{"formula": "zinc-blende GaAs", "sg": "F-43m, no. 216", "case": "N-Ga pair (N(As)–Ga(As)), charge -1, spin 1/2, about C1 symmetry, nucleus: As with 4 Ga at 2.45 to 2.50 Å, 4.0 Å from the atom with the most spin", "xc": "r²SCAN on HSE06 geometries", "⁷⁵As nuclear quadrupole coupling constant [MHz]": -15.7, "net unpaired spin inside the atomic Voronoi polyhedron [electrons]": 0.052}